First-principles data

Calculations on vacancy-mediated migration of Hf in RuAl [No. 221] (starting from Hf on Ru's site and a vacancy of Ru, whose lowest pair has Hf moved to Al's site) with optB86b-vdW on r²SCAN geometries (remark: not checked against measurements; an upper bound; activation energies built on it missed their lab check) yield a barrier to long-range 3D migration of 2.56 eV and an E_saddle,max (solute hops) − E_min (solute–vacancy pair) of 1.73 eV.